| crystal | space group | functional | magnetic moment [μB/atom] |
|---|---|---|---|
| TaSCl3 | P-421m | r2SCAN+rVV10 | 0.00 |